Calculated properties

| formula | symmetry | system | functional | computed E_g [eV] |
|---|---|---|---|---|
| Ca2Sr2As2O | Imm2 | at the lattice parameters of Sr2Ca2Sb2O | HSE06@PBE | 1.85 |
| Ga2In2SSe3 | P3m1 | +2.4% biaxial strain parallel to (0001), zero out-of-plane strain | HSE06@PBE | 0.78 |